Computed values

| Formula | Symmetry | Method | Result |
|---|---|---|---|
| C19H11F3FeO4 | P-1 | r2SCAN+rVV10 | 3d-projected electron count per Fe site in the occupied bands 6.8; Fe 3d-band center vs. VBM (occupied states) -2.17 eV; 1s-projected electron count per H site in the occupied bands 0.7; H 1s-band center vs. VBM (occupied states) -6.00 eV; 2p-projected electron count per C site in the occupied bands 2.6; C 2p-band center vs. VBM (occupied states) -5.21 eV |
| monoclinic Cr2USe6 | C2/m | r2SCAN+rVV10 | 3d-projected electron count per Cr site in the occupied bands 4.8; EF-referenced center of mass of the occupied Cr 3d partial DOS -1.78 eV; 6d-projected electron count per U site in the occupied bands 2.8; 5f-projected electron count per U site in the occupied bands 2.8; EF-referenced center of mass of the occupied U 5f partial DOS -1.05 eV; 4p-projected electron count per Se site in the occupied bands 4.3 |
| tetragonal La2Ni4GaSb3 | P-4m2 | r2SCAN | 4s-projected electron count per Ga site in the occupied bands 1.3; EF-referenced center of mass of the occupied Ga 4s partial DOS -6.39 eV; 4p-projected electron count per Ga site in the occupied bands 2.2; EF-referenced center of mass of the occupied Ga 4p partial DOS -2.97 eV; 5s-projected electron count per Sb site in the occupied bands 1.5; EF-referenced center of mass of the occupied Sb 5s partial DOS -10.15 eV |
| Ba2CuReO6 | R-3m | r2SCAN | 2p-projected electron count per O site in the occupied bands 5.0; O 2p-band center vs. VBM (occupied states) -4.01 eV |